Simulation summary

At the HSE06 level, TaCa2RbO5 (Immm, no. 71) shows a Debye temperature from elastic wave velocities of 463.3 K. At the MACE-MPA-0 (machine-learned potential) level, C40 CrSi2 (P6222, no. 180) ([11-20] axis strained uniaxially by +3%) shows a lowest zone-center optical phonon frequency (negative if imaginary) of 189.3 cm^-1.